A surface Mg atom (bonded to 5 O, and to O of the adsorbate; 0.1 Å above the adsorbate-free surface's top heavy atom; one of 4 alike) beside intact adsorbed Si(OEt)4 on pristine MgO(100) (adsorbed at a surface density of 0.71 × 10¹⁴ per cm²) was studied in r²SCAN+rVV10, where its shortest bond length Mg-O equals 2.02 Å, its longest bond length Mg-O equals 2.22 Å and its bond length Mg-O (to the adsorbate) equals 2.17 Å.